Calculated properties

We ran GGA-PBEsol on CeAlSn [I41md] (-1.6% biaxial strain in the (001) plane) and found that its lattice strain Δd/d$_0$ of the (001) planes is 1.328 %. We ran GGA-PBEsol on ordered Hf$_{0.75}$Ti$_{0.25}$N [R$\bar{3}$m] (+1.6% biaxial strain parallel to (10$\bar{1}$0)) and found that its average DOS within approximately ±0.2 eV of the Fermi level is 0.320 states/eV per atom, its strain-induced change in total energy is 9.453 meV atom⁻¹ and its ⟨σ$_∥$⟩ (tension positive) is 8.345 GPa. We ran PET-OMAD-S (machine-learned potential) on AlCuLa$_2$ [P4/mmm] (remark: doubtful: it relaxed to a cell whose proportions differ from the given one's by over 8%) and found that its E$_{form}$ is -0.31 eV per atom. We ran rSCAN on Sn$_2$ZrGeO$_8$ [I$\bar{4}$] and found that its calculated bandgap energy is 2.47 eV. We ran GFN1-xTB (tight binding) on ordered W$_{0.5}$Mo$_{0.5}$S$_{1.5}$Se$_{0.5}$ [Cm] (+1.5% biaxial strain parallel to (100)) and found that its m$_e$* is 0.70 m_0. We ran HSE on hafnium diselenide [P4$_2$/nmc] (at 2 GPa) and found that its calculated bandgap energy is 0.81 eV. When HfSe2 (1T) at ambient pressure is measured, the band gap is 1.1 eV (indirect). We ran PET-MAD-S 1.6 (machine-learned potential) on ordered Zr$_{0.5}$Hf$_{0.5}$O$_2$ [P$\bar{4}$m2] (+2% biaxial strain parallel to (001)) and found that its minimum optical phonon frequency ω$_{min}$ at the Γ point (imaginary modes negative) is -39.78 cm⁻¹. We ran r²SCAN+D3(BJ) on Ga$_3$NAs$_2$ [P3m1] and found that its average DOS within approximately ±0.2 eV of the Fermi level is 0.092 states/eV per atom.